Computed values

Compound, Symmetry, Functional, Refractive index at long wavelengths, Electronic permittivity, Refractive index at 589 nm, Birefringence at long wavelengths, Birefringence at 589 nm, Abbe number
monoclinic TlSrO2Br, "P2_1/m, #11", r2SCAN+rVV10 shifted to the HSE06 gap, 1.87, 3.49, 1.92, 0.157, 0.170, 21